First-principles data

| compound | case | functional | remark | result |
|---|---|---|---|---|
| CHCCHCHCHCHO(ads) → CHCCHCCHCHO(ads) + H(ads) on the Ru(0001) surface | - | harmonic transition-state theory on rev-vdW-DF2 | this method missed its lab check on barriers | log10 of the forward rate constant in s⁻¹ (200 °C) 10.4; log10 of the forward rate constant in s⁻¹ (300 °C) 10.9; log10 of the forward rate constant in s⁻¹ (400 °C) 11.3; log10 of the backward rate constant in s⁻¹ (300 °C, per site at unit coverages) 6.9 |
| phosphosilicate glass (PSG) with P:Si = 1:8 (Si32P4O74 model) | one NH3 molecule | transition-state theory on r2SCAN+rVV10 | not checked against measurements; the glass is a bond-switching model; may hold only below about 10^3 Pa; uncertain by an order of magnitude or more; a real film may be far more permeable; in some cells a lower path may be missing | log10 of the permeability in mol/(m s Pa) (dilute gas, 25 °C, median over 5 cells) -19.7 |
| Si(110) with an adlayer of H | band of the bend of SiH bonded to three Si (4 modes per cell) at the reacting site before the step H* + H* → H2(g) (at two bonded surface atoms (Si-H and Si-H)), 1.3 nm² supercell | rev-vdW-DF2 | - | harmonic wavenumber (intensity-weighted mean) 611 cm-1 |
| bare Cu(111) slab | HfCl4 adsorbed on a full inhibitor layer of ethanol (bound by EtOH → C2H5O* + ½ H2; 4.7 per nm²), less one molecule per cell,, 1.48 nm² surface unit cell | transition-state theory on r2SCAN+rVV10 | not checked against measurements; includes a rearrangement of the surface; the inhibitors move aside, over an unknown barrier; with estimated vibrations | Arrhenius activation energy of molecular desorption (250 °C) 2.47 eV; log10 of the prefactor of molecular desorption in s⁻¹ (250 °C) 16.8; log10 of the rate constant of molecular desorption in s⁻¹ (150 °C) -12.6; log10 of the rate constant of molecular desorption in s⁻¹ (250 °C) -7.0; log10 of the rate constant of molecular desorption in s⁻¹ (350 °C) -3.2 |